DFT results

Q: What does PBEsol give for the rock-salt PbSe(001) surface [Fm-3m, cubic] (6.2 Å thick)?
A: The IP is 4.38 eV.

Task: estimate the r2SCAN result for the (11-20) surface of HgSnCO [R3m] (7.2 Å film).
Answer: IP 5.50 eV

Q: What does HSE06@PBE give for the t-HfO2(100) surface (8.9 Å thick)?
A: The IP is 6.23 eV.

Q: What does HSEsol give for an atomically thin sheet of SnBiSbTe4 [R3m, rhombohedral] (N = 2 layers) (remark: doubtful)?
A: The IP is 5.14 eV.